- Pb5SSe4 [I4/m]: DFT-PBEsol lattice constant a 9.582 Å, lattice constant c 6.070 Å
- Rb2CdF4 [I4/mmm]: DFT-r2SCAN formation energy -2.77 eV/atom
- TiNiCu4Al2 [Pmmm], +1% biaxial strain in the (010) plane, {100} in the parent tetragonal cell: DFT (LDA) density of states within about 0.4 eV of the Fermi level 0.567 states/eV per atom
- Y2RuCo [P4/mmm]: DFT-PBEsol density of states within about 0.4 eV of the Fermi level 0.826 states/eV per atom